DFT results

Q: What does r²SCAN give for MnV5 (space group Imma)?
A: The resistivity times mean free path along worst axis is 31.7 ×10⁻¹⁶ Ω m².

Task: estimate the r²SCAN result for ScCaGe (space group P4/nmm).
Answer: net magnetic moment 0.3 μB per atom

Task: estimate the r²SCAN result for CrY3C3 (space group Cmcm).
Answer: elastic constant (C44) 66.0 GPa, elastic constant (C55) 50.9 GPa and elastic constant (C66) 65.3 GPa

Task: estimate the r²SCAN result for Ir5HfSc4 (space group P4/mmm).
Answer: plasma frequency 5.08 eV, rms Fermi velocity 7.59 ×10⁵ m/s, resistivity times mean free path 15.3 ×10⁻¹⁶ Ω m², lowest plasma frequency 3.30 eV, highest plasma frequency 7.46 eV and resistivity times mean free path along best axis 7.46 ×10⁻¹⁶ Ω m²